Formula	Symmetry	Method	Principal EFG component V_zz at the Si site [×10²¹ V/m²]	EFG asymmetry parameter η at the Si site
La₄SiTe₃	P2/c	r2SCAN+rVV10	0.29	0.52